First-principles data

Task: estimate the PBE+D3(BJ) result for tetragonal Pb2SnSr (P4/mmm) (pressure: 1.5 GPa) (remark: doubtful).
Answer: near-Fermi-level density of states (DOS, window half-width ≈ 0.2 eV) 0.337 states/eV per atom and avg. Fermi velocity vF 5.069 10⁵ m/s